formula & system & functional & remark & Arrhenius activation energy E$_{a}$ with the adsorbed state as initial state, T = 250 °C [eV] & log10[k(250 °C)/s⁻¹] for the adsorbed precursor state reacting & base-10 logarithm of the reactive sticking coefficient, 250 °C \\
\hline
amorphous SiO2 with 4.1 OH per nm² & reaction O-H* + Ru(dmpd)2 → O-Ru(dmpd)* + Hdmpd (Ru(dmpd)2 = bis(2,4-dimethylpentadienyl)ruthenium) at a full inhibitor layer of (dimethylamino)trimethylsilane (bound by SiMe3(NMe2) + H* → SiC3H9* + C2H7N; 2.8 per nm²), 1.45 nm² cell, gas at 10 Pa & transition-state theory on HSE06-D3(BJ)//r²SCAN+rVV10 & not checked against measurements; from a constrained structure, not a true saddle; one patch of a glass that a learned potential made; the slab has a lower form; with estimated vibrations & 3.47 & -19.9 & -33.7 \\